Q: What does v2-sregTM give for tetragonal Ti$_{5}$Se$_{4}$ in I4/m?
A: The electronic DOS in a window of about ±0.4 eV centered on the Fermi energy is 0.773 states/eV per atom.

Task: estimate the hybrid DFT (HSE06) result for tetragonal IrPd$_{3}$ in I4/mmm.
Answer: electronic DOS in a window of about ±0.4 eV centered on the Fermi energy 0.915 states/eV per atom

Task: estimate the DFT (PBEsol) result for cubic SrMg$_{4}$La in F$\bar{4}$3m.
Answer: electronic DOS in a window of about ±0.4 eV centered on the Fermi energy 0.848 states/eV per atom

Task: estimate the PET-OMat-S (machine-learned potential) result for monoclinic Nb$_{4}$Pd$_{7}$Pt$_{5}$ in Cm.
Answer: mean atomic volume 15.8 Å3/atom

Q: What does r2SCAN+SOC give for the (100) face of orthorhombic NbW$_{2}$Mo$_{4}$ in Fmmm (thickness t = 7.9 Å)?
A: The electron work function is 4.09 eV.

Task: estimate the vdW-DF3-opt1 result for Ta4ReMo2Ir in Pmmm (remark: doubtful: it includes the strain energy of another functional's geometry).
Answer: ΔE$_{mix}$ vs. Pmmm Ta$_{4}$Mo$_{3}$Ir and Pmmm Ta$_{4}$Re$_{3}$Ir -36.03 meV per atom

Task: estimate the DFT (LDA) result for BiSb11Te12 in C2/m (far pair) (remark: doubtful: it includes the strain energy of another functional's geometry).
Answer: pair binding energy (negative = bound) -0.008 eV

Task: estimate the HLE17 result for the (100) face of orthorhombic Ag$_{3}$AsSe$_{4}$ in Pmn2$_{1}$ (thickness t = 8.0 Å).
Answer: E$_{vac}$ − E$_{CBM}$ 4.79 eV

Q: What does DFT (r2SCAN) give for the (100) face of tetragonal ordered In$_{0.8}$Ga$_{0.2}$As in I$\bar{4}$m2 (thickness t = 8.5 Å)?
A: The ionisation energy is 5.11 eV.

Q: What does PBEsol+DMFT give for the (110) surface of Fe3Co2Ni in P4mm (6.9 Å film)?
A: The maximum dynamically screened moment of a d shell in the paramagnetic state is 2.603 μ_B and the largest instantaneous d-electron local moment is 2.799 μ_B.

Q: What does B3LYP give for a neutral Te vacancy (site 1 of 4) in BiTe2 in C2/m (36-atom cell)?
A: The calculated widest band gap in the vicinity of the Fermi level is 1.322 eV and the calculated gap between the highest occupied and lowest unoccupied levels is 1.322 eV.

Task: estimate the PET-OMat-S (machine-learned potential) result for cubic Ce$_{3}$YAg$_{8}$In$_{4}$ in Pm$\bar{3}$m.
Answer: shear modulus (VRH average) 24.04 GPa, modulus of elasticity (Hill average) 64.16 GPa, frequency of the highest optical mode at Γ in the computed cell 152.2 cm-1, ΔE$_{mix}$ vs. Fm$\bar{3}$m CeAg$_{2}$In and Fm$\bar{3}$m YAg$_{2}$In 0.761 meV per atom, Voigt-Reuss-Hill Poisson ratio ν$_{VRH}$ 0.334 and v$_{L}$ (polycrystal) 3.371 km s⁻¹

Q: What does DFT (LDA) give for a film with its surfaces parallel to the (10$\bar{1}$0) planes of MgLaCu$_{2}$ (~8 Å thick, outermost Cu replaced by Au)?
A: The electron work function is 3.67 eV.

Q: What does HSE06+D3(BJ) give for an atomically thin sheet of monoclinic ZrV$_{2}$Te$_{6}$ in C2/m (1L) (remark: doubtful: the cells may differ in a second way, such as a distortion that only some of them made, so their differences needn't come from the stated change)?
A: The net spin moment is 0.36 μ_B/atom.

Task: estimate the hybrid DFT (HSE06) result for the (110) face of orthorhombic La$_{3}$Pt$_{2}$NiZnSn$_{2}$ in Amm2 (thickness t = 7.8 Å).
Answer: electron work function 2.74 eV

Task: estimate the PET-OMAD-S (machine-learned potential) result for Ca4GeTeSe4 in I4/m.
Answer: mean atomic volume 25.7 Å3/atom